{"formula": "SiGe", "sg": "P63mc", "case": "vanadium on the silicon site (site 1 of 3), 1 out of 18", "xc": "PBEsol+DMFT", "largest long-lived d-shell local moment in the paramagnetic state [μ_B]": 2.809, "max. instantaneous d moment [μ_B]": 3.149}